Simulation summary

stannite AZTS, +1.5% biaxial strain in the (110) plane, other dimensions held | optB88-vdW | E_strained − E_unstrained 4.411 meV per atom | average in-plane stress (σxx + σyy)/2 (tensile > 0) 1.867 GPa
NiPtFe [#156], +0.8% biaxial strain in the (11-20) plane | EAM (force field) | E_strained − E_unstrained 1.182 meV per atom | average in-plane stress (σxx + σyy)/2 (tensile > 0) 1.940 GPa
Ga2TeSe [#156], +0.8% biaxial strain in the (0001) plane | PBE+D3(BJ) | E_strained − E_unstrained 0.885 meV per atom | average in-plane stress (σxx + σyy)/2 (tensile > 0) 0.730 GPa
disodium oxide (Na2O) [#62], +1% uniaxial strain along [100] | DFT (LDA) (remark: doubtful: it includes the strain energy of another functional's geometry) | E_strained − E_unstrained 2.614 meV per atom
SnZrSe4 [#164], -2% biaxial strain in the (0001) plane | PBE+D3(BJ) | E_strained − E_unstrained 8.954 meV per atom | average in-plane stress (σxx + σyy)/2 (tensile > 0) -2.729 GPa
Nb3TaP4 [#5], +1% uniaxial strain along [100] | DFT-PBEsol | E_strained − E_unstrained 1.761 meV per atom | uniaxial normal stress (compression negative) 3.837 GPa
Al2Ni [#12], -0.75% biaxial strain in the (001) plane | PET-OMat-S (machine-learned potential) | E_strained − E_unstrained 0.872 meV per atom | average in-plane stress (σxx + σyy)/2 (tensile > 0) -1.407 GPa
SnSSe [#164], +1.5% biaxial strain in the (0001) plane, other dimensions held | PET-MAD-S 1.6+D3(BJ) (machine-learned potential) | E_strained − E_unstrained 5.257 meV per atom | average in-plane stress (σxx + σyy)/2 (tensile > 0) 2.223 GPa